Calculated properties

Calculations on KNaPuCl6 in P-31c with r²SCAN+rVV10 yield a cell volume per atom of 30.4 Å³ per atom.